Calculations on Sr2FeRuO6 in Fm-3m with LDA+SOC (remark: doubtful: it includes the strain energy of another functional's geometry) yield a mixing energy relative to SrFeO3 and SrRuO3 in the Pm-3m structure of 28.58 meV atom⁻¹.